First-principles data

compound & symmetry & method & intensity reflection coefficient at 450 nm [%] & intensity reflection coefficient at 550 nm [%] & intensity reflection coefficient at 633 nm [%] & intensity reflection coefficient at 650 nm [%] \\
\hline
YScAu$_2$Ga$_2$ & P$\bar{3}$m1 & r2SCAN meta-GGA & 43 & 50 & 51 & 50 \\
CoRuSi & P4/nmm & r2SCAN meta-GGA & 48 & 51 & 53 & 53 \\
V$_2$IrB$_2$ & Pnnm & r2SCAN meta-GGA & 54 & 55 & 56 & 57 \\
LaCu$_2$Au$_{10}$ & Fmmm & r2SCAN meta-GGA & 50 & 59 & 66 & 67 \\
Ti$_3$Ta$_2$Mn$_3$ & Immm & r2SCAN meta-GGA & 47 & 51 & 54 & 54 \\
Zr3Mn3Ge2Si & P-62m & r2SCAN meta-GGA & 43 & 53 & 53 & 54 \\
Rh$_3$PtSn$_2$ & Pmc2$_1$ & r2SCAN meta-GGA & 49 & 55 & 57 & 58 \\
AlSnSe$_2$ & I4/mcm & r2SCAN+rVV10 & 26 & 26 & 38 & 40 \\
Mn$_2$NbAl & Fm$\bar{3}$m & r2SCAN meta-GGA & 52 & 48 & 50 & 51 \\
PdCuAl$_3$ & P3m1 & r2SCAN meta-GGA & 51 & 52 & 48 & 47 \\
Fe$_3$Al$_{13}$ & R3c & r2SCAN meta-GGA & 54 & 53 & 56 & 56 \\
Hf$_8$C$_3$N$_4$ & C2/m & r2SCAN meta-GGA & 40 & 50 & 55 & 55 \\
Sc2Zn5In & Cmcm & r2SCAN meta-GGA & 42 & 48 & 60 & 61 \\
Sc2NiIrGa4 & Amm2 & r2SCAN meta-GGA & 46 & 51 & 54 & 54 \\
Ta$_6$W & C2/m & r2SCAN meta-GGA & 45 & 44 & 47 & 49 \\
Pb$_2$EuS$_3$ & P$\bar{3}$m1 & r2SCAN+rVV10 & 34 & 28 & 27 & 27 \\
Zr$_2$PdZn$_6$ & P$\bar{3}$m1 & r2SCAN meta-GGA & 51 & 52 & 57 & 59 \\
PdPtZn$_2$ & P4/mmm & r2SCAN meta-GGA & 50 & 57 & 60 & 61 \\
Mn$_3$Co & I4/mmm & r2SCAN meta-GGA & 59 & 55 & 52 & 51 \\
Pt$_7$GaGe$_2$Bi$_2$ & I4/mmm & r2SCAN meta-GGA & 63 & 62 & 56 & 57 \\
Sr$_2$YbReO$_6$ & Fm$\bar{3}$m & r2SCAN meta-GGA & 11 & 10 & 8 & 9 \\
NbRh5Pt6 & Immm & r2SCAN meta-GGA & 71 & 71 & 71 & 72 \\
barium iridate & C2/c & r2SCAN meta-GGA & 19 & 21 & 20 & 20 \\
YAlGe & I4/mmm & r2SCAN meta-GGA & 49 & 49 & 52 & 53 \\
AgAu$_2$ & I4$_1$/amd & r2SCAN meta-GGA & 38 & 82 & 93 & 93 \\
Mg$_5$RhPt$_6$ & Immm & r2SCAN meta-GGA & 59 & 62 & 65 & 65 \\
ZrCu3Zn2 & P63/mmc & r2SCAN meta-GGA & 46 & 54 & 61 & 62 \\
NbV$_3$W$_2$ & Cmmm & r2SCAN meta-GGA & 56 & 57 & 56 & 55 \\
CuNiSe$_4$ & C2/m & r2SCAN meta-GGA & 62 & 70 & 71 & 71 \\
Ba$_2$Ag$_3$Ga$_4$Al & P$\bar{4}$m2 & r2SCAN meta-GGA & 50 & 56 & 62 & 62 \\
TaPtSi & Pnma & r2SCAN meta-GGA & 47 & 46 & 50 & 51 \\
Mg$_5$Ag$_4$ & I4/mmm & r2SCAN meta-GGA & 77 & 70 & 67 & 67 \\